{"formula": "BiSb5Te9", "sg": "P3m1, No. 156", "case": "V_{Te}⁰ (site 1 of 9), 45 atoms per supercell", "xc": "r²SCAN+D3(BJ)", "mean outward NN displacement Δr around the defect [Å]": -0.143, "maximum change in position of a host atom [Å]": 0.188}